{"formula": "the reaction SiH2I2* → SiH2I* + I* on Si-terminated PtSi(011) (axes b < a < c) precovered with 17.7 Pt per nm²", "case": "1.58 nm² cell", "xc": "harmonic transition-state theory on RPBE//rev-vdW-DF2", "remark": "the surface itself rearranges; an adsorbed state may be short-lived; the saddle is mainly another motion than the bond's breaking; further bonds break past the saddle", "log10 of the backward rate constant in site⁻¹ s⁻¹ at 300 °C and unit coverages": -3.3}
{"formula": "Si₃N₄ on (001)-oriented Si", "case": "N atom (bonded to 3 Si at 1.67 to 1.73 Å; 4.3 Å from the defect's centre; 3.7 Å into the amorphous Si3N4 from the other interface) at interstitial H (charge -1; 4.6 Å into the amorphous Si3N4 from the interface) in a stack", "xc": "HSE06 ΔSCF", "remark": "atoms' shifts narrowly missed their lab check; one small model of the interface", "core-level shift (CLS) of N 1s from its mean binding energy inside the pristine (defect-free) amorphous Si₃N₄ [eV]": -0.72}
{"formula": "a-HfO₂/ML-WSe₂", "case": "Hf atom (bonded to 6 O at 1.97 to 2.25 Å and 1 F at 2.13 Å; bonded to the added F; 2.3 Å into the amorphous HfO2 from the interface) at an O dangling bond (backed by two Hf) with F in place of the O (charge 0; 1.4 Å into the amorphous HfO2 from the interface) in a stack", "xc": "r2SCAN ΔSCF on HSE06+D3(BJ) geometries", "remark": "atoms' shifts narrowly missed their lab check; one small model of the interface; the frozen core made Hf's shifts 21% too large in test molecules", "Hf 4f CLS vs. the same atom with the defect absent [eV]": 0.14}
{"formula": "hydroxylated monoclinic HfO2(-111), with 2.3 terminal OH, 2.3 bridging OH and 2.3 H2O per nm²", "case": "reaction O-H* + Si2Cl6 → O-Si(SiCl3)Cl2* + HCl (first ligand exchange; SiCl3 = trichlorosilyl), 1.31 nm² cell", "xc": "rev-vdW-DF2//r2SCAN+rVV10", "remark": "not checked against measurements; includes a rearrangement of the surface; other bonds change too", "E(pre-reaction complex) − E(surface) − E(gas-phase reactant) [eV]": -0.73}